First-principles data

1. B1 Ge1 Nb2 [P6_3/mmc], neutral germanium on the boron site, supercell of 32 atoms: SCAN (remark: doubtful) average DOS within approximately ±0.4 eV of the Fermi level 0.438 states/eV per atom
2. Al5 Rh1 [I4/mcm], silver on the rhodium site, doped with 25% silver: DFT-r2SCAN average DOS within approximately ±0.4 eV of the Fermi level 0.273 states/eV per atom
3. Ni1 Pt2 Y3 [P2_1/m], neutral missing yttrium atom (next to 2 Ni and 5 Pt), supercell of 24 atoms: vdW-DF3-opt2 average DOS within approximately ±0.4 eV of the Fermi level 0.630 states/eV per atom
4. Al3 Co2 Cu1 [P4/mmm]: DFT-PBEsol average DOS within approximately ±0.4 eV of the Fermi level 0.412 states/eV per atom
5. Cu1 Pd3 Pt2 [P4/mmm], neutral nitrogen interstitial, supercell of 54 atoms: HSE12 average DOS within approximately ±0.4 eV of the Fermi level 0.660 states/eV per atom
6. Ru1 Y1 Zn2 [I4/mmm]: DFT-PBEsol average DOS within approximately ±0.4 eV of the Fermi level 0.367 states/eV per atom
7. O4 Ti1 V1 [I4_1md], fluorine on the oxygen site (next to 1 Ti and 2 V), 1 in every 24 substituted: DFT-HSE06 average DOS within approximately ±0.4 eV of the Fermi level 0.033 states/eV per atom, spin polarization around the Fermi energy 99.89 %, net magnetic moment of the simulation cell (spin only) 7 μ_B, maximum site-projected spin moment 1.441 μ_B
8. In8 Ir1 La2 [Cmmm]: MS0 average DOS within approximately ±0.4 eV of the Fermi level 0.386 states/eV per atom
9. O1 Zr4 [R-3]: DFT-r2SCAN average DOS within approximately ±0.4 eV of the Fermi level 0.611 states/eV per atom
10. Cu1 Ir9 V2 [P4/mmm]: DFT-r2SCAN average DOS within approximately ±0.4 eV of the Fermi level 0.759 states/eV per atom
11. Ta5CN4 [P-6m2], W substituting for Ta (site 3 of 3), 5% W: r2SCAN+SOC average DOS within approximately ±0.4 eV of the Fermi level 0.210 states/eV per atom
12. Al1 C1 Cr1 Ta1 [P-6m2], neutral native aluminum interstitial, supercell of 32 atoms: DFT-HSE06 average DOS within approximately ±0.4 eV of the Fermi level 0.287 states/eV per atom, spin polarization around the Fermi energy 6.76 %, maximum site-projected spin moment 2.063 μ_B
13. Au5 Mg1 Pd2 [Pbam], zinc on the gold site (site 3 of 3), 1 in every 20 substituted: DFT-HSE06 average DOS within approximately ±0.4 eV of the Fermi level 0.210 states/eV per atom
14. As3 Ge1 Ni4 Y2 [P-4m2], neutral nickel on the arsenic site (4-fold site), supercell of 30 atoms: DFT-r2SCAN average DOS within approximately ±0.4 eV of the Fermi level 0.523 states/eV per atom
15. Mo2 S8 Ta1 W1 [Pm], neutral missing molybdenum atom (site 1 of 2), supercell of 24 atoms: r2SCAN+rVV10 average DOS within approximately ±0.4 eV of the Fermi level 0.380 states/eV per atom
16. ordered PdTe0.5Se1.5 [Pc], neutral selenium on the palladium site (next to 4 Se and 2 Te), supercell of 24 atoms: DFT-r2SCAN average DOS within approximately ±0.4 eV of the Fermi level 0.525 states/eV per atom